We ran RPBE on r2SCAN geometries on Al on Nb's site in amorphous Ni60Nb40 (mean over sites) (remark: not checked against measurements; a learned potential made the glass; only 2 sites gave a value) and found that its energy of substitution with Al and Nb chemical potentials taken from the bulk elements is -0.52 eV.
We ran r²SCAN on the interface between fcc Ir(111) and MnP-type NiSi(010) (bottom-up sequence, lattice matching 13:3 (surface cells), largest strain 2.6%, in-plane rotation of close-packed rows 3° per successive crystal) (remark: an idealized interface) and found that its bottom Ir net Bader charge per unit interface area is -5.8 e/nm² and its Bader net charge per unit area, upper NiSi is 5.8 e/nm².
We ran HSE06 on r2SCAN geometries on the F-43m SiGe host with aluminum incorporated at 3.7% of the silicon lattice positions (8.7×10²⁰ cm⁻³) (ordered alloy, neutral dopants in a periodic supercell, undoped r2SCAN lattice parameters, without SOC) (remark: not checked against measurements) and found that its E_V − E_F is 0.324 eV and its E_C − E_F is 1.319 eV.
We ran r²SCAN on an O atom (bonded to 2 Ga and 1 Zn; 3.47 Å from the defect) at interstitial H (charge -1; as a hydroxyl; nearest metals Zn at 2.5 Å, Zn at 2.6 Å, Zn at 2.7 Å, Ga at 2.8 Å and Ga at 2.8 Å) in amorphous multicomponent oxide with In, Ga and Zn cations in a mole ratio of 1:3:6 (remark: not checked against measurements; a learned potential made the glass; metals trap two of the electrons, and in HSE06 such forms are almost never as stable as charge +1; without the cell's charged background, about 0.2 eV higher per unit of positive charge; with the core hole its sign may differ) and found that its O 1s binding energy shift in the initial-state approximation, relative to the O mean in the pristine film is -0.15 eV and its initial-state ΔBE(O 1s) vs. the same atom without the defect is 0.02 eV.
We ran B3LYP-D4/C-PCM with no outer waters on aqueous-phase [FeF(H2O)5]2+ (spin-5/2 octahedral complex) and found that its O–H bond length of the H with the most positive partial charge is 0.973 Å, its zero-point energy is 331.6 kJ mol⁻¹ and its Fe coordination number is 6.
When the P_i defect in 2H-MoTe2 [P6_3/mmc, No. 194] is calculated with HSE (remark: a lower state may be missing; not converged with the cell's size; this method missed its lab check on levels), the zero-phonon line energy E_ZPL for capture of a hole by the defect with charge 0 is 0.91 eV, the Franck–Condon relaxation energy on hole trapping by the 0 charge state is 0.20 eV, the average phonon energy for hole capture in charge state 0 is 19 meV, the lower-bound estimate of the Huang–Rhys parameter S for hole trapping in charge state 0 is 10.3, the classical barrier height E_b for nonradiative h⁺ capture at q = 0 is 0.64 eV and the luminescence band maximum for radiative capture of a hole by the defect with charge 0 is 0.71 eV.
We ran HSE on wurtzite Al0.75Sc0.25N co-doped with Zn (4.17% of cation sites) and Zr (4.17% of cation sites) (0 GPa, Al32Sc12Zr2Zn2N48 quasirandom supercell, single configuration) (remark: this method missed its lab check) and found that its calculated band-gap energy (counting any defect levels) is 3.99 eV.
We ran rev-vdW-DF2 on substitutional As at the W site 5.1 Å below the Si-terminated (112) surface of tetragonal WSi2 and found that its As height above the topmost atoms of the clean surface is -4.78 Å, its off-center displacement of As is 0.36 Å, its r(As–nearest Si) is 2.55 Å, its r(As–nearest W) is 2.93 Å, its As Bader charge is -0.25 e and its maximum displacement of the host atoms is 0.31 Å.
When the gas-phase dissociative ionization e⁻ + InCl2(SMe) → InCl(SMe)⁺ + Cl + 2 e⁻ is calculated with CCSD(T)//ωB97X-D3(BJ) (remark: not checked against measurements), the thermodynamic threshold energy at 0 K is 11.18 eV.
When Cu-for-N substitution in a suspended h-BN monolayer is calculated with HSE (remark: a lower bound, as the guest's own compounds aren't counted; not checked against measurements), the energy of formation when neutral, boron-rich, taking copper from its fcc crystal is 6.11 eV and the energy of formation when neutral, nitrogen-rich, taking copper from its fcc crystal is 8.78 eV.
We ran B2GP-PLYP-D3(BJ)//ωB97X-D3(BJ) on the electron-induced dipolar dissociation of gaseous HfCl(NH2)3 into HfCl(NH2)2⁺ and NH2⁻ (remark: not checked against measurements) and found that its thermodynamic threshold energy at 0 K is 10.41 eV.
We ran harmonic transition-state theory on optB88-vdW//rev-vdW-DF2 on the reaction cyclo[CH(CH2CH3)CH2CH2CH2CH2]* → cyclo[C(CH2CH3)CH2CH2CH2CH2]* + H* on Al/Co-terminated CoAl(110) (remark: the same calculation in rev-vdW-DF2 missed its lab check on barriers) and found that its log10 k_f(200 °C) in s⁻¹ is 2.3, its log10 k_f(300 °C) in s⁻¹ is 4.1, its log10 k_f(400 °C) in s⁻¹ is 5.3, its 300 °C reverse rate constant per site at unit coverages, log10(k/s⁻¹) is 7.6 and its log10 γ at 300 °C, γ = reaction probability per gas-surface collision is -6.0.
When MoCl5 adsorbed on a full inhibitor layer of ethanethiol (bound by EtSH → C2H5S* + ½ H2; 5.9 per nm²), less one molecule per cell, on Mo (110), bare (slab cell with a surface area of 1.54 nm²) is calculated with transition-state theory on rev-vdW-DF2//r2SCAN+rVV10 (remark: not checked against measurements; the inhibitors move aside, over an unknown barrier; with estimated vibrations), the Arrhenius desorption activation energy of the intact molecule at 400 °C is 3.24 eV, the log10 of the molecular desorption rate constant in s⁻¹ at 250 °C is -13.2, the log10 of the molecular desorption rate constant in s⁻¹ at 400 °C is -6.2 and the log10 of the molecular desorption rate constant in s⁻¹ at 550 °C is -1.8.
We ran rev-vdW-DF2 on the band of the bend of OH bonded to two Hf and Mo (the higher in wavenumber of 2 such; one mode per cell) at the reacting site after the step Mo(CO)6 → Mo(CO)5* + CO on hydroxylated monoclinic HfO2(-111) with terminal and bridging OH densities of 2.3 and 2.3 nm⁻² respectively (A_cell = 1.3 nm²) (remark: not checked against measurements; the product may have lower forms) and found that its IR band intensity per simulation cell (electric field along the surface normal) is 12 km/mol.
We ran B2GP-PLYP-D3(BJ)//ωB97X-D3(BJ) on the gas-phase dissociative ionization e⁻ + Ti(NMe2)(OH) → Ti(OH) + NMe2⁺ + 2 e⁻ (remark: not checked against measurements; a ground state's spin is unsure; the ion is taken intact, though it has a lower isomer) and found that its thermodynamic threshold energy at 0 K is 12.51 eV.
We ran ωB97M-V/SMD//B3LYP-D4 with no outer waters on aqueous-phase [Mn(C2H7NO)(H2O)4]2+ (octahedral, sextet, ligand bound by 1 alcohol OH and 1 amine N, protonated at coordinated alcohol O; ligand, in any protonation state: ethanolamine) and found that its Mn-N(amine) bond order (Wiberg) is 0.20, its Wiberg bond order from Mn to the ligand's alcohol OH is 0.14, its smallest Mn–O(water) Wiberg bond index (WBI) is 0.14 and its largest Wiberg index between manganese and any aqua ligand is 0.15.